Simulation summary

crystal  space group  case  method  energy relative to the unstrained cell [meV/atom]  uniaxial stress, positive in tension [GPa]
NbWMo5  No. 42  -1.6% [001] uniaxial strain  PET-OMAD-S (machine-learned potential)  2.724  -3.549